Calculated properties

Task: estimate the DD-RSH-CAM result for orthorhombic Al5 Sb3 Te3 (Pmm2) ((001) biaxial strain, ε∥ = +1.5%, ε⊥ = 0).
Answer: calculated Eg (direct) 1.508 eV

Task: estimate the r2SCAN result for trigonal ordered Cd0.25Mg0.75S0.625Te0.375 (P3m1).
Answer: CBM effective mass 0.29 m0

Task: estimate the MACE-MPA-0 (machine-learned potential) result for W4Cr9 (R-3m).
Answer: formation energy from the elements 0.08 eV atom⁻¹

Q: What does r2SCAN+D3(BJ) give for trigonal Pt1 Se6 Sn1 Ti1 (P3m1) (under uniaxial strain of -1% in the [1-100] direction)?
A: The mean atomic volume is 23.2 Å3/atom.

Task: estimate the r2SCAN result for MgCdZn2TeSe3 (Pm).
Answer: mean atomic volume 26.6 Å3/atom

Task: estimate the PBEsol result for monoclinic Co1 Nb2 O6 (C2/m).
Answer: lowest zone-center optical phonon frequency (negative if imaginary) -82.68 cm^-1

Q: What does r2SCAN give for cubic Br6 K2 V1 (Fm-3m) (spin-unpolarized) (remark: doubtful: it includes the strain energy of another functional's geometry)?
A: The energy difference E − EFM (reference initialized as FM) is 385.7 meV per V atom.

Task: estimate the PBEsol+DMFT result for Ti5Co4Pt (P4/mmm).
Answer: largest lasting magnetic moment of any d shell in the paramagnetic regime 0.360 μ_B, largest instantaneous d-shell moment m_inst 1.634 μ_B and quasiparticle mass enhancement 1.460

Task: estimate the HSE06 result for monoclinic Ag1 Cu2 Sn4 (C2/m).
Answer: formation energy from the elements 0.06 eV atom⁻¹

Task: estimate the r2SCANh result for MgC2 (P42/mnm) (+3% biaxial strain in the (100) plane).
Answer: calculated VBM–CBM gap 3.85 eV

Q: What does SevenNet-l3i5 (machine-learned potential) give for Mg4Au8Al3Si (Pm-3m)?
A: The formation energy from the elements is -0.43 eV atom⁻¹.

Q: What does r2SCAN give for trigonal Fe2 Ge1 Ni3 (P-3m1) (1.5 GPa)?
A: The DOS near EF (about ±0.4 eV) is 0.684 states/eV per atom, the spin polarization near EF is -48.92 % and the highest spin moment of any atom is 2.938 μ_B.

Q: What does BEEF-vdW give for orthorhombic Co1 Ta1 (Pnma)?
A: The mean atomic volume is 14.4 Å3/atom.

Task: estimate the SevenNet-0 (machine-learned potential) result for tetragonal Co1 Ni2 Si3 (P4/mmm) (remark: doubtful: it relaxed to a cell whose proportions differ from the given one's by over 8%).
Answer: mean atomic volume 11.3 Å3/atom

Task: estimate the LDA result for rhombohedral Bi1 Cs1 In1 Li1 (R3m).
Answer: calculated Eg (direct) 0.548 eV

Q: What does r2SCAN give for tetragonal Pd3 Sc1 Zn2 (P4/mmm)?
A: The DOS near EF (about ±0.2 eV) is 0.306 states/eV per atom.

Task: estimate the HSE06 result for monoclinic O7 Sr1 Ti3 (P21/m) (under uniaxial strain of +1% in the [100] direction).
Answer: calculated Eg (direct) 4.365 eV

Task: estimate the MACE-MPA-0 (machine-learned potential) result for tetragonal ordered Ti4Mo0.5W0.5Co3 (I4/mmm).
Answer: lowest zone-center optical phonon frequency (negative if imaginary) 62.31 cm^-1

Task: estimate the PBEsol result for monoclinic As1 In1 O4 (P21/c).
Answer: formation energy from the elements -1.43 eV atom⁻¹
When As1 In1 O4 (phase not stated) is measured, the formation enthalpy is -233.8 kcal/mol (298 K).

Task: estimate the PET-OMat-S+D3(BJ) (machine-learned potential) result for monoclinic C2H2N4O12 (P21/c) (-2.4% equibiaxial strain in (010)).
Answer: energy relative to the unstrained structure 0.750 meV/atom and avg. in-plane stress (+ = tension) -0.422 GPa

Task: estimate the TASK result for monoclinic F6 In1 Sb1 (C2/m).
Answer: calculated VBM–CBM gap 4.33 eV

Task: estimate the LDA result for triclinic C14H12Br4 (P-1) (0.5 GPa) (remark: doubtful).
Answer: directional harmonic mean hole mass ⟨1/mh*⟩⁻¹ 1.855 m0

Q: What does PBEsol give for orthorhombic Co4 Ir2 Mo1 Ti1 (Amm2) (remark: without LO-TO splitting)?
A: The highest optical phonon frequency at Γ is 303 cm^-1.

Task: estimate the EAM (force field) result for Ti5Pd (P4/mmm) (+0.8% uniaxial strain along [001]).
Answer: energy relative to the unstrained structure 0.149 meV/atom and uniaxial tensile stress (negative in compression) 0.345 GPa

Q: What does PBEsol give for a 2D sheet of Np1 O5 Se1?
A: The highest spin moment of any atom is 0.767 μ_B.

Q: What does r2SCAN give for orthorhombic Co2 Nb1 Pt1 (Amm2)?
A: The calculated VBM–CBM gap is 0.00 eV.

Q: What does r2SCAN give for monoclinic Ag1 Al1 O8 Se2 (C2/m) (4 GPa)?
A: The calculated VBM–CBM gap is 2.14 eV.

Q: What does WC give for orthorhombic Bi2 Cs2 Pt1 (Cmcm) (remark: doubtful: it includes the strain energy of another functional's geometry)?
A: The formation energy from the elements is -0.36 eV atom⁻¹.

Task: estimate the PBEsol result for Nb6MoPd (I4/mmm) (-0.5% biaxial strain in the (110) plane).
Answer: DOS near EF (about ±0.2 eV) 0.773 states/eV per atom, energy relative to the unstrained structure 0.857 meV/atom and avg. in-plane stress (+ = tension) -1.322 GPa

Q: What does LDA give for orthorhombic As1 Ir1 O8 Tl2 (Cmmm) (remark: doubtful: the smearing may have much effect on the result)?
A: The magnetic moment is 0.06 μB/atom.

Q: What does WC give for orthorhombic Cu1 Ta1 (Cmme) (lattice fixed to that of TaAu)?
A: The DOS near EF (about ±0.2 eV) is 0.854 states/eV per atom and the average electron speed at the Fermi level is 4.087 10⁵ m/s.

Q: What does HSE06+D3 give for monoclinic C6 N4 (P21/c) (2 GPa)?
A: The calculated Eg (direct) is 3.003 eV.